When HfIrCu [Cmcm, #63] (+0.8% (010) biaxial strain) is calculated with HSE06 hybrid DFT (remark: without LO-TO splitting), the highest Γ-point phonon frequency is 224 1/cm.

When tetragonal SrHfO₃ (+3% biaxial strain in (001), no Poisson relaxation) is calculated with optB88-vdW, the calculated E_gap is 3.9 eV. As measured, unstrained SrHfO3 (cubic perovskite, Pm-3m) has a band gap of 6.1 eV.